Simulation summary

Task: estimate the RPBE//rev-vdW-DF2 result for tmeda adsorbed on Si-terminated CoSi2(111) (tmeda: tetramethylethylenediamine) (remark: the same calculation in rev-vdW-DF2 missed its lab check).
Answer: energy of adsorption (negative = exothermic) 0.05 eV and formation energy referenced to gas-phase CH4, NH3 and H2 7.21 eV

Task: estimate the transition-state theory on optB88-vdW//r²SCAN+rVV10 result for the reaction Hf(NO3)4 → HfN4O12* (with its ring open) on bare Cu(111) (0.88 nm² cell, gas at 10 Pa) (remark: r2SCAN+rVV10 missed its lab check on sticking probabilities; an upper limit; no saddle was found).
Answer: lg of the reactive collision probability at the surface at 250 °C 0.0

Q: What does r²SCAN molecular dynamics give for the recoil ejection of SiF from the surface of F/Si(100)-(2×1) (two F per dimer, one on each atom) (T = 0 K, supercell area 1.18 nm², one trajectory following a 8.553 eV outward normal recoil of the whole SiF species, with its Si atom 1.51 Å deeper than the topmost atom and 3 Si–Si bonds to the surface)?
A: The ΔPE at 101.93 fs is 6.48 eV and the ΔPE at 124.7 fs is 6.68 eV.

Q: What does rev-vdW-DF2 give for the band of the antisymmetric N-H stretch of weakly hydrogen-bonded NH2 bonded to Si (one mode per cell) at the reacting site before the step N-H* + SiMe3(NMe2) → N-SiMe3* + HNMe2 on α-cristobalite SiO2(101) with 4.9 NH2 per nm² (1.6 nm² cell) (remark: such values missed their lab check in r2SCAN+rVV10; one of several forms of this termination)?
A: The wave number (harmonic) is 3500 1/cm.

Task: estimate the r²SCAN-D4//ωB97X-D3(BJ) result for the gas-phase dissociation Al(acac)2 → Al(acac) + acac (acac: acetylacetonato) (remark: not checked against measurements).
Answer: BDE(0 K) 5.13 eV

Task: estimate the HSE06 on r²SCAN geometries result for an O atom (neighbours Ga at 1.94 Å (which has 4 O), Zn at 1.98 Å (5 O), In at 2.16 Å (6 O), In at 2.17 Å (6 O); 2.43 Å from the defect) at interstitial H (charge -1; as H on metal; nearest metals Ga at 1.6 Å, Zn at 1.8 Å, Ga at 2.9 Å, In at 3.0 Å and Ga at 3.2 Å) in amorphous InGaZnO4 (remark: such values missed their lab check; a learned potential made the glass; usually not the lowest form at this charge).
Answer: C_Q (e²qQ/h) of ¹⁷O 2.45 MHz and asymmetry parameter η of the electric field gradient tensor 0.67

Task: estimate the a collision-limit estimate on PBE0-D3(BJ) with Lindemann falloff result for the gas-phase reaction Rh(CH2CHCHCH2)Cp → RhCp + CH2CHCHCH2 (remark: not checked against measurements; the products need a change of spin).
Answer: log10 of the upper-bound rate coefficient in s⁻¹ (300 °C, 100 Pa N2 buffer gas) -9.2

Q: What does r2SCAN meta-GGA give for H interstitial near the interfaces of HfO2 on SiO2 on Si(001) (0.2 Å into the Si from interface 1, the upper (001) face of Si against SiO2, bonded to 2 Si at charge +1, bonded to 1 Si at charge -1, Fermi level at the VBM of Si, against H2 molecules) (remark: one site in one model; not checked against measurements)?
A: The defect formation energy in charge state +1 is 0.41 eV, the defect formation energy in charge state 0 is 0.86 eV and the defect formation energy in charge state -1 is 1.54 eV.

Task: estimate the RPBE-D3//r²SCAN+rVV10 result for trifluoroacetylacetone (enol) adsorbed on amorphous HfO2 with 6.7 OH per nm² (associative (non-dissociative) adsorption at 0.84 nm⁻²) (remark: not checked against measurements; one small patch, and a learned potential made the glass; at best metastable, as a reacted form is lower in r2SCAN+rVV10).
Answer: adsorption energy, defined as E(adsorbate/surface) − E(surface) − E(free adsorbate) -1.03 eV

Q: What does ωB97M-V//r²SCAN+rVV10 give for the reaction O-H* + HfI4 → O-HfI3* + HI (first ligand exchange) on hydroxylated α-Al2O3(0001) with 15.3 bridging OH/nm² (1.37 nm² slab cell) (remark: not checked against measurements)?
A: The reaction energy from separated reactants to separated products is -1.77 eV, the E(separated products, best site found) − E(separated reactants) is -2.40 eV, the product-complex energy relative to the separated reactants (products adsorbed, not yet desorbed) is -2.17 eV and the energy needed to release the adsorbed product into the gas phase is 0.40 eV.

Q: What does r²SCAN ΔSCF on r²SCAN+rVV10 geometries give for a surface Zn atom (bonded to 3 O, and to Cl of the adsorbate; 0.1 Å below the adsorbate-free surface's top heavy atom) beside the adsorbed product of the step MoO2Cl2 → MoO2Cl* + Cl* on bare (10-10) facet of hexagonal wurtzite ZnO (adsorbed at a surface density of 0.75 × 10¹⁴ per cm²) (remark: its lab check passed, but had no case like this; the product may have lower forms)?
A: The Zn 2p3/2 relative binding energy (substrate line set to zero) is 0.27 eV, the initial-state Zn 2p3/2 chemical shift referenced to the substrate signal is 0.27 eV and the final-state relaxation term in BE(Zn 2p3/2) − BE(substrate Zn 2p3/2) is 0.00 eV.

Task: estimate the LAK + Landauer transport result for the nitrogen-containing [1-10] symmetric tilt boundary Σ11(332) in bcc molybdenum (interstitial, 4.3 solute atoms/nm²) (remark: the same calculation in r2SCAN missed its lab check on pure metals' clean boundaries; may not be converged).
Answer: segregation-induced change in GB specific resistance 0.172 fΩ m², Sharvin-corrected specific resistance 1.13 fΩ m², R̄ 56.6 % and conductance per area from the Landauer formula 0.5013 ×10¹⁵ S/m²